## gaseous Cr(CO)4(CNMe)⁻, doublet, anion of: tetracarbonyl(methyl isocyanide)chromium
ωB97X-D3(BJ) results
Cr Hirshfeld charge: 0.14 e
lowest Hirshfeld charge on any carbonyl ligand: -0.28 e
highest net charge on an individual carbonyl ligand from Hirshfeld population analysis: -0.21 e
HPA charge on the MeNC ligand: -0.20 e
Hirshfeld Nα − Nβ for the Cr atom: 0.30
minimum stockholder (Hirshfeld) spin population summed over C and O of one carbonyl ligand: -0.01

## gaseous Cr(C6H6)(CO)2⁺, quartet, cation of: (benzene)dicarbonylchromium
ωB97X-D3(BJ) results
Cr Hirshfeld charge: 0.37 e
Hirshfeld charge on the benzene ligand: 0.51 e
q_Hirshfeld per CO ligand: 0.06 e
Hirshfeld Nα − Nβ for the Cr atom: 2.73
Hirshfeld spin population on the benzene ligand: 0.16
Hirshfeld-integrated spin density on each CO fragment: 0.05

## gaseous Cr(CO)5(OH2)⁺, doublet, cation of: aquapentacarbonylchromium
ωB97X-D3(BJ) results
Cr Hirshfeld charge: 0.30 e
lowest Hirshfeld charge on any carbonyl ligand: 0.08 e
highest net charge on an individual carbonyl ligand from Hirshfeld population analysis: 0.10 e
net Hirshfeld charge on the aqua (OH₂) ligand: 0.26 e
Hirshfeld Nα − Nβ for the Cr atom: 0.89
minimum stockholder (Hirshfeld) spin population summed over C and O of one carbonyl ligand: 0.00

## gaseous CrO2(OH)(OtBu), name: (tert-butoxo)(hydroxo)dioxochromium
ωB97X-D3(BJ) results
Cr Hirshfeld charge: 0.79 e
partial charge (Hirshfeld) per terminal O on the central Cr: -0.30 e
OH group charge (Hirshfeld): -0.15 e
t-butoxide ligand charge (Hirshfeld): -0.05 e